First-principles data

According to B3LYP-D4/C-PCM, the solvated intermediate in oxidation of the Si-Si bond of cluster Si(SiH₃)₃-SiH₃ (Si model) by ClO⁻ in aqueous solution (3 further explicit waters, etchant at 1 mol/L, multistep oxidation; at this point: with the bond whole) has a Si–Si_LG distance (LG: leaving group) of 2.354 Å.
According to B3LYP-D4/C-PCM, the first intermediate in the aqueous cleavage of the Si-Si bond of Si(OH)F-Si on an edge of a ten-atom cage cut from silicon and capped with H, as on a (100) face (a cluster model of silicon) by water (helped by H3PO4) (3 further explicit waters, etchant at 1 mol/L, associative path; at this point: adduct) has a Si–Si_LG distance (LG: leaving group) of 2.362 Å.
At the B3LYP-D4/C-PCM level, the third transition state in the aqueous cleavage of the Si-Si bond of Si(SiH3)(OH)2-SiH3 (a cluster model of silicon) by F⁻ (no further explicit waters, etchant at 1 mol/L, associative path; at this point: H transfer) shows a Si–Si_LG distance (LG: leaving group) of 4.072 Å and a magnitude of the unstable-mode frequency of 994 cm⁻¹.
At the B3LYP-D4/C-PCM level, the first intermediate in the aqueous oxidation of the Si-Si bond of SiF3-SiF3 (a cluster model of silicon) by H2O2 (3 further explicit waters, etchant at 1 mol/L, multistep oxidation; at this point: adduct) shows a Si–Si_LG distance (LG: leaving group) of 2.315 Å, a new Si–O bond length of 2.030 Å and a new bond–leaving group bond angle of 89 °.